DFT results

r²SCAN run on KUSiO5(OH) (P21, no. 4) finished: K-site Vzz = 0.75 ×10²¹ V/m², quadrupole asymmetry parameter for potassium = 0.04, K NQCC (absolute value) = 1.10 MHz, highest-frequency K NQR line = 0.549 MHz, U-site Vzz = 90.4 ×10²¹ V/m², quadrupole asymmetry parameter for uranium = 0.08
r²SCAN run on HgCrO4 (P21/c, no. 14) finished: elastic constant C46 = 2.1 GPa
r²SCAN+rVV10 run on Cs4ZnBi2 (C2221, no. 20) finished: me* along c = 0.17 m₀, electron effective mass along [010] = 0.24 m₀, electron effective mass along the a axis = 0.24 m₀
r²SCAN run on Ni2CuSb (Fm-3m, no. 225) finished: number of electrons in occupied 5p states per Sb atom = 3.8, barycentre of the filled part of the Sb 5p band referenced to the Fermi energy = -5.20 eV
r²SCAN run on SrBeAsH (P3m1, no. 156) finished: Be NQCC (absolute value) = 0.151 MHz, highest-frequency Be NQR line = 0.075 MHz, As-site Vzz = -7.22 ×10²¹ V/m², quadrupole asymmetry parameter for arsenic = 0.00, As NQCC (absolute value) = 54.3 MHz, highest-frequency As NQR line = 27.1 MHz
r²SCAN+U run on NiRhF6 (R-3, no. 148) finished: conduction-band effective mass parallel to the ab plane = 15 m₀, me* along c = 9.2 m₀
r²SCAN run on CrNi2Pt8 (C2/m, no. 12) finished: mean Cr Bader volume = 9.4 Å³, mean Ni Bader volume = 10.0 Å³, mean Pt Bader volume = 16.2 Å³
r²SCAN+rVV10 run on CsTmZnS3 (Cmcm) finished: energy spacing of the two uppermost valence bands = 0.03 eV
r²SCAN run on Sc12ZrAl3 (P4/mmm, no. 123) finished: number of electrons in occupied 3d states per Sc atom = 1.8, barycentre of the filled part of the Sc 3d band referenced to the Fermi energy = -1.01 eV, number of electrons in occupied 4d states per Zr atom = 3.4, barycentre of the filled part of the Zr 4d band referenced to the Fermi energy = -0.85 eV, number of electrons in occupied 3p states per Al atom = 2.8, barycentre of the filled part of the Al 3p band referenced to the Fermi energy = -1.83 eV
r²SCAN run on CrCo5Al4 (P4/mmm, no. 123) finished: fractional change in magnetic moment per fractional change in volume = 1.53, bulk modulus (K) = 196 GPa
r²SCAN run on SmMn2Si2 (I4/mmm, no. 139) finished: λ at the reflectance dip = 410 nm, reflectivity at the bottom of the spectral dip = 43 %
r²SCAN run on TiNbVSn (F-43m, no. 216) finished: absolute value of the spin moment μS at the Ti site (SOC included) = 1.24 μB, absolute value of the spin moment μS at the Nb site (SOC included) = 0.48 μB, absolute value of the spin moment μS at the V site (SOC included) = 1.98 μB
r²SCAN run on SrInGa (C2/m) finished: number of electrons in occupied 4p states per Ga atom = 2.5, barycentre of the filled part of the Ga 4p band referenced to the Fermi energy = -2.66 eV
r²SCAN run on Sc2Ge (Pnma, no. 62) finished: Ge-site Vzz = 7.83 ×10²¹ V/m², quadrupole asymmetry parameter for germanium = 0.69, Ge NQCC (absolute value) = 37.1 MHz, highest-frequency Ge NQR line = 5.94 MHz
r²SCAN run on LaRuO4F (C2/m, no. 12) finished: hole effective mass along the b axis = 4.6 m₀, hole effective mass along the c axis = 5.1 m₀
r²SCAN run on La3Rh2Cu2Ge4 (Immm, no. 71) finished: ε2 at 3 eV excluding the intraband (Drude) term = 11, ε2 at 5 eV excluding the intraband (Drude) term = 8.3